Computed values

- reaction Al(Me-amd)Cl2* → Al(Me-amd)Cl* + Cl* on Al-terminated NiAl(100), Me-amd: N,N'-dimethylacetamidinate: r2SCAN+rVV10//rev-vdW-DF2 (remark: the same calculation in rev-vdW-DF2 missed its lab check) energy barrier for the surface reaction from the adsorbed initial state 0.53 eV, apparent activation barrier, referenced to the gas-phase reactant -3.21 eV
- the reaction SiH3N(CH3)2* → N(CH3)2* + SiH3* on Si-terminated IrSi(011) (axes b < a < c) precovered with 2.5 CH2CHCH2 per nm², 1.57 nm² cell: r2SCAN+rVV10//rev-vdW-DF2 (remark: the same calculation in rev-vdW-DF2 missed its lab check on clean surfaces' barriers; the layer rearranges into a higher form than its reference, and a lower one may exist; the path may rise further; any barrier to entering the layer is left out; only an estimate, as no saddle converged) apparent activation barrier, referenced to the gas-phase reactant -0.13 eV
- SiF4(ads) → SiF3(ads) + F(ads) on Si-terminated Mo5Si3(110): rev-vdW-DF2 (remark: this method missed its lab check) energy barrier for the surface reaction from the adsorbed initial state 0.82 eV, apparent activation barrier, referenced to the gas-phase reactant 0.60 eV
- amorphous Si2N2O with 1.7 NH2, 3.4 OH and 3.4 NH per nm², reaction NH2* + MeOH → OMe* + NH3 (surface group's replacement), 1.18 nm² cell: HSE06-D3(BJ)//r2SCAN+rVV10 (remark: not checked against measurements; its edge-sharing tetrahedra may be unusually reactive; one patch of a glass that a learned potential made) overall reaction energy ΔE (isolated reactants → isolated products) -0.33 eV, reaction energy from isolated reactants to adsorbed products (before desorption) -0.65 eV, ΔE_des (gaseous product) 0.32 eV